## amorphous Nb2O5, reaction Nb-O + H2S → Nb-SH + H-O of one molecule with one Nb-O bond, at one 1.94 Å bond picked as typical, with the attacked Nb bonded to 7 O, and the leaving O to 2 Nb at an angle of 166° to the bond, in the product
r²SCAN+rVV10 results
remark: a learned potential made the glass; other bonds change too; the attacked bond doesn't fully break
atoms-in-molecules (AIM) charge on the Nb undergoing attack: 2.75 e
Bader charge of the leaving oxygen: -1.26 e
Bader charge on the S atom of the molecule: -0.32 e
QTAIM charge of the transferred H atom: 0.65 e